Formula	Symmetry	System	Theory	Result
yttrium manganese iron silicide (YMnFeSi<sub>2</sub>)	I-4m2	(1 0 0) surface, 5.8 Å thick film	DFT (PBEsol)	average nearest-neighbor distance 2.399 angstrom; distance between the top and bottom atomic planes of the slab 3.929 angstrom; closest atom–atom distance 2.208 angstrom
Co<sub>2</sub>Ni intermetallic	I4/mmm	(1 1 0) surface, 3.4 Å thick film	DFT (PBEsol)	average nearest-neighbor distance 2.341 angstrom; distance between the top and bottom atomic planes of the slab 1.636 angstrom; closest atom–atom distance 2.329 angstrom
InGa<sub>2</sub>P<sub>2</sub>Sb	Cm	(0 1 0) surface, 6.2 Å thick film	HSE06 hybrid DFT	average nearest-neighbor distance 2.429 angstrom; distance between the top and bottom atomic planes of the slab 4.818 angstrom; closest atom–atom distance 2.320 angstrom
Hf8C2N3	C2/m	(100) surface, 10.5 Å film	r2SCAN meta-GGA	average nearest-neighbor distance 2.165 angstrom; distance between the top and bottom atomic planes of the slab 9.754 angstrom; closest atom–atom distance 2.055 angstrom
CsGeBiBr<sub>6</sub>	P312	(11-20) surface, 3.6 Å thick film	DFT (PBEsol)	average nearest-neighbor distance 2.734 angstrom; distance between the top and bottom atomic planes of the slab 3.930 angstrom; closest atom–atom distance 2.456 angstrom
CuPt-ordered GaP<sub>0.5</sub>As<sub>0.5</sub>	R3m	(11-20) surface, 5.9 Å thick film	r2SCAN meta-GGA	average nearest-neighbor distance 2.364 angstrom; distance between the top and bottom atomic planes of the slab 4.491 angstrom; closest atom–atom distance 2.317 angstrom
ordered Sn<sub>0.8</sub>Ge<sub>0.2</sub>Se<sub>2</sub>	C2/m	two-dimensional structure, 2-layer stack	HSE06+D3	average nearest-neighbor distance 2.645 angstrom; thickness between the outermost atoms 9.563 angstrom; mean interlayer spacing ⟨d⟩ 6.364 angstrom
Rb3OI	P63/mmc	(11-20) surface, 15.4 Å film	HSE06 hybrid DFT	average nearest-neighbor distance 2.885 angstrom; distance between the top and bottom atomic planes of the slab 15.05 angstrom; closest atom–atom distance 2.612 angstrom
titanium niobium germanide (TiNbGe)	P-62m	(10-10) surface, 5.9 Å thick film	r2SCAN meta-GGA	average nearest-neighbor distance 2.609 angstrom; distance between the top and bottom atomic planes of the slab 4.349 angstrom; closest atom–atom distance 2.544 angstrom
gold indium antimonide (AuInSb)	F-43m	(1 1 0) surface, 7.1 Å thick film	r2SCAN meta-GGA	average nearest-neighbor distance 2.834 angstrom; distance between the top and bottom atomic planes of the slab 4.965 angstrom; closest atom–atom distance 2.740 angstrom
InAl<sub>4</sub>P<sub>2</sub>As<sub>3</sub>	Cm	(0 1 0) surface, 4.0 Å thick film	HSE06 hybrid DFT	average nearest-neighbor distance 2.352 angstrom; distance between the top and bottom atomic planes of the slab 2.786 angstrom; closest atom–atom distance 2.284 angstrom
Mg<sub>2</sub>Y<sub>3</sub>In intermetallic	P4/mmm	(1 1 0) surface, 5.3 Å thick film	r2SCAN meta-GGA	average nearest-neighbor distance 3.165 angstrom; distance between the top and bottom atomic planes of the slab 3.320 angstrom; closest atom–atom distance 3.149 angstrom
tantalum niobium tungsten carbide (Ta<sub>2</sub>NbWC<sub>4</sub>)	R3m	(11-20) surface, 6.2 Å thick film	r2SCAN meta-GGA	average nearest-neighbor distance 2.087 angstrom; distance between the top and bottom atomic planes of the slab 4.877 angstrom; closest atom–atom distance 2.010 angstrom
orthorhombic nickel diselenide	-	(0 0 1) surface, 7.3 Å thick film	r2SCAN meta-GGA	average nearest-neighbor distance 2.316 angstrom; distance between the top and bottom atomic planes of the slab 5.530 angstrom; closest atom–atom distance 2.249 angstrom
calcium manganese iridium germanide (CaMnIrGe<sub>2</sub>)	I-4m2	(1 0 0) surface, 6.0 Å thick film	r2SCAN meta-GGA	average nearest-neighbor distance 2.560 angstrom; distance between the top and bottom atomic planes of the slab 4.761 angstrom; closest atom–atom distance 2.401 angstrom
Ba5Bi2O2	C2/m	(010) surface, 8.3 Å film	HSE06 hybrid DFT	average nearest-neighbor distance 2.678 angstrom; distance between the top and bottom atomic planes of the slab 6.200 angstrom; closest atom–atom distance 2.363 angstrom